Simulation summary

RbOH·H₂O (space group #4)
functional: HSE06+D3
calculated Eg^dir: 6.11 eV
density: 2.98 g cm⁻³
E_hull (compound itself excluded from the hull): 13 meV/atom

silver bismuth chloride (Ag₃BiCl₆) (space group #148)
functional: r²SCAN
r2SCAN high-frequency relative permittivity: 4.43

AcPaO4 (space group R-3m)
functional: r2SCANh
net spin moment: 0.00 μ_B/atom

gold bromide (AuBr₃) (space group #14)
functional: r2SCAN+rVV10
calculated Eg^dir: 1.03 eV

Br1 Cl1 Pd1 (space group #11)
functional: r2SCAN+rVV10
ΔEf: -0.52 eV per atom

KNiPO4 (space group Pna21)
functional: r2SCAN+U
maximum local moment m_max: 1.69 μB
magnetization: 0.00 T
energetic preference for ferromagnetism over the lowest-lying alternative ordering: -6 meV per magnetic atom

zinc manganese iron oxide (ZnMn₄Fe₂O₇) (space group #12), element: Fe
functional: r2SCAN, calibrated
⁵⁷Fe isomer shift: 1.05 mm/s

lithium tin fluoride (LiSnF₃) (space group #186)
functional: rev-vdW-DF2
atomic volume: 13.9 Å^3/atom

Na2 O8 Pd1 Se2 (space group #2)
functional: HSE06
calculated VBM–CBM gap: 3.78 eV

Na5Au13 (space group R3m)
functional: r²SCAN
atomic volume: 20.5 Å^3/atom

C2 Ca1 N2 Pt1 (space group #74)
functional: PBE
atomic volume: 16.9 Å^3/atom

europium titanium oxide (Eu₄Ti₃O₁₀) (space group #139)
functional: PBE
ΔEf: -3.11 eV per atom

palladium technetium chloride (PdTcCl₆) (space group #163)
functional: r2SCAN+rVV10
net spin moment: 0.00 μ_B/atom

rhombohedral GeSb₂Te₄
functional: r2SCAN+rVV10
atomic volume: 31.0 Å^3/atom

B19 TiPt (space group #51)
functional: r²SCAN
remark: the magnetic order is undecided
maximum local moment m_max: 0.33 μB
magnetization: 0.00 T
abs((N_↑ − N_↓)/(N_↑ + N_↓)) at EF: 0.0 %
energetic preference for ferromagnetism over the lowest-lying alternative ordering: -3 meV per magnetic atom

Au2 Cs3 N12 Rb3 (space group #12), gap: HSE06, wavelength: 589, thickness: 500
functional: r2SCAN+rVV10 with independent particles and HSE06's gap
independent-particle electronic dielectric constant: 4.33

Y-Fe-Ir compound Y₂FeIr₃ (space group #166)
functional: r²SCAN
ΔEf: -0.77 eV per atom

cesium lutetium indium chloride (Cs₂LuInCl₆) (space group #225)
functional: HSE06
calculated Eg^dir: 4.23 eV

Gd7 P3 Se6 (space group #162)
functional: PBE
maximum local moment m_max: 6.91 μB
magnetization: 0.00 T
energetic preference for ferromagnetism over the lowest-lying alternative ordering: -5 meV per magnetic atom

CdCl2-type NiI₂
functional: r2SCAN+rVV10
ΔEf: -0.34 eV per atom
measured: formation enthalpy = -23 kcal/mol, or -0.332 eV/atom (CdCl2 type, 298 K)

CdFeS2 (space group P-4m2)
functional: r²SCAN
maximum local moment m_max: 3.28 μB
magnetization: 0.00 T

Co9P (space group R32)
functional: r²SCAN
maximum local moment m_max: 2.00 μB
magnetization: 1.68 T
abs((N_↑ − N_↓)/(N_↑ + N_↓)) at EF: 65 %
energetic preference for ferromagnetism over the lowest-lying alternative ordering: 183 meV per magnetic atom

radium actinium tantalum oxide (Ra₂AcTaO₆) (space group #87)
functional: r2SCANh
calculated Eg^dir: 4.99 eV
density: 9.20 g cm⁻³
E_hull (compound itself excluded from the hull): -16 meV/atom

scandium titanium iron germanide (ScTiFe₃Ge) (space group #186)
functional: r²SCAN
density: 6.50 g cm⁻³
cohesive energy: 4.80 eV per atom
total DOS at the Fermi energy: 0.616 per eV per atom

yttrium nickel copper silicide (YNi₄CuSi₃) (space group #63)
functional: r²SCAN
ΔEf: -0.31 eV per atom

K2NiAs2 (space group Cmcm)
functional: r²SCAN
E_hull (compound itself excluded from the hull): -26 meV/atom

cesium iron sulfide (CsFe₂S₃) (space group #63)
functional: r²SCAN
net spin moment: 0.00 μ_B/atom

potassium lanthanum phosphide (K₃LaP₆) (space group #167)
functional: r2SCAN+rVV10
density: 2.76 g cm⁻³
E_hull (compound itself excluded from the hull): 129 meV/atom
cohesive energy: 3.50 eV per atom

tungsten molybdenum chloride (W₃Mo₂Cl₁₅) (space group #148)
functional: r2SCAN+U+rVV10
net spin moment: 0.00 μ_B/atom

UAu3Al4 (space group P4/mmm)
functional: PBEsol
PBEsol energy gap between non-f states at the valency found in the Hubbard-I limit: 0.0 eV

chromium cobalt boride (Cr₂CoB₂) (space group #71)
functional: r²SCAN
density: 6.96 g cm⁻³
E_hull (compound itself excluded from the hull): 71 meV/atom
cohesive energy: 5.08 eV per atom
total DOS at the Fermi energy: 0.83 per eV per atom

sodium calcium beryllium fluoride (NaCaBe₂F₇) (space group #33)
functional: r2SCAN0
ΔEf: -3.72 eV per atom